Calculated properties

Within ωB97M-V/SMD//B3LYP-D4 with no outer waters, aqueous-phase [VO2(C2H4O2)(H2O)3]+ (distorted octahedral, singlet, ligand bound by 1 carboxyl O, protonated at carboxyl O; ligand, in any protonation state: acetate) is found to have an IAO partial charge of V of 1.42 e, an intrinsic atomic orbital charge on the acetate ligand of 0.06 e, a mean q_IAO per oxo ligand of -0.53 e, an average net charge per water ligand from IAO population analysis of 0.20 e and an IAO charge on the most positive H of 0.451 e.
aqueous-phase [VF(H2O)5]+ (octahedral coordination, spin quartet) was studied in ωB97M-V/SMD//B3LYP-D4 with no outer waters, where its IAO partial charge of V equals 1.16 e, its intrinsic atomic orbital (IAO) partial charge of the F ligand equals -0.78 e, its average net charge per water ligand from IAO population analysis equals 0.12 e, its IAO charge on the most positive H equals 0.432 e and its V spin population equals 2.93.